compound & space group & system & functional & maximum change in position of a host atom [Å] \\
\hline
HfSnSi$_2$O$_8$ & No. 119 & point defect V$_{\mathrm{O}}^{0}$ (3-fold site), 36-atom cell & PBEsol & 0.538 \\